Calculated properties

O-vacancy defect near the interface of an amorphous HfO2 film on amorphous SiO2 (model #2), 2.6 Å into the amorphous HfO2 from interface 1, total charge 0, reaction: the O vacancy + H2 → 2 H on its cations by RPBE (remark: one path at one site in one model; not checked against measurements) -> initial-state energy relative to the isolated neutral site and gas-phase H2 1.05 eV, apparent reaction barrier measured from the isolated neutral site and gaseous H2 1.61 eV
non-defective Al–O bond near the amorphous Al2O3/1L-MoS2 interface, 2.1 Å into the amorphous Al2O3 from interface 1, total charge 0, reaction: Al-O + H2 → Al-H + H-O by HSE06+D3(BJ) (remark: one path at one site in one model; may include a change elsewhere in the stack; not checked against measurements) -> initial-state energy relative to the isolated neutral site and gas-phase H2 0.71 eV, apparent reaction barrier measured from the isolated neutral site and gaseous H2 2.33 eV
near-interface Al-O bond (regular, non-defective) in SiO2 on polar-face Al0.25Ga0.75N, 0.1 Å into the amorphous SiO2 from interface 1, the metal face, (0001), of Al0.25Ga0.75N against SiO2, total charge 0, reaction: Al-O + H2 → Al-H + H-O by r2SCAN (remark: one path at one site in one model; the reactants have a lower arrangement; not checked against measurements) -> initial-state energy relative to the isolated neutral site and gas-phase H2 0.16 eV
O vacancy near the SiO2 interface on the polar faces of 4H-SiC (model 3), 0.6 Å into the amorphous SiO2 from interface 1, the Si face, (0001), of 4H-SiC against SiO2, total charge 0, reaction: Si-Si + H2 → Si-H + H-Si by r2SCAN+rVV10 (remark: one path at one site in one model; not checked against measurements) -> initial-state energy relative to the isolated neutral site and gas-phase H2 -0.13 eV, apparent reaction barrier measured from the isolated neutral site and gaseous H2 2.49 eV, final-state energy relative to the isolated neutral site and gas-phase H2 1.22 eV
ordinary bond between two Si atoms near the boundary between SiO2 and Si0.75Ge0.25(001) epitaxially strained to Si, 1.5 Å into the Si0.75Ge0.25 from interface 1, total charge 0, reaction: Si-Si + H2 → Si-H + H-Si by r2SCAN (remark: one path at one site in one model; not checked against measurements) -> initial-state energy relative to the isolated neutral site and gas-phase H2 1.24 eV, apparent reaction barrier measured from the isolated neutral site and gaseous H2 2.29 eV, final-state energy relative to the isolated neutral site and gas-phase H2 0.83 eV
vacant O site near the boundary between non-crystalline La2O3 and non-crystalline HfO2, 0.5 Å into the amorphous La2O3 from interface 1, total charge 0, reaction: the O vacancy + H2 → 2 H on its cations by RPBE (remark: one path at one site in one model; the start was held apart, and is no minimum; the H2 is bound to the site; not checked against measurements) -> initial-state energy relative to the isolated neutral site and gas-phase H2 0.71 eV
O vacancy near the interface of SiO2 on polar GaN surfaces, 6.1 Å into the amorphous SiO2 from interface 1, the Ga face, (0001), of GaN against SiO2, total charge 0, reaction: Si-Si + H2 → Si-H + H-Si by HISS (remark: one path at one site in one model; may include a change elsewhere in the stack; not checked against measurements) -> initial-state energy relative to the isolated neutral site and gas-phase H2 0.09 eV, apparent reaction barrier measured from the isolated neutral site and gaseous H2 2.11 eV, final-state energy relative to the isolated neutral site and gas-phase H2 -1.95 eV